Computed values

tetragonal Sr2AlNbO6 (strontium aluminum niobate) (P4/mmm, tetragonal), constrained to the Sr2FeNbO6 lattice by LAK → calculated energy gap 1.1 eV